First-principles data

Ag2HfSiO5 (Pm)
functional: r²SCAN
ΔEf: -2.29 eV atom⁻¹

trigonal GaSi3 (P-3m1)
functional: r²SCAN
ΔEf: 0.07 eV atom⁻¹

orthorhombic Au4Bi2S (Cmcm)
functional: r2SCAN+rVV10
ΔEf: 0.01 eV atom⁻¹

trigonal Co2Ni6Cu2H5 (P-3m1)
functional: r²SCAN
ΔEf: 0.03 eV atom⁻¹

trigonal Sn2Ge2Sb5 (P-3m1)
functional: r2SCAN+rVV10
ΔEf: 0.03 eV atom⁻¹

trigonal In2Si (P-3)
functional: r²SCAN
ΔEf: 0.04 eV atom⁻¹

rhombohedral Zn5O4 (R-3m)
functional: r²SCAN
ΔEf: -1.30 eV atom⁻¹

orthorhombic Sr2MoO5 (Pnma)
functional: r²SCAN
ΔEf: -2.82 eV atom⁻¹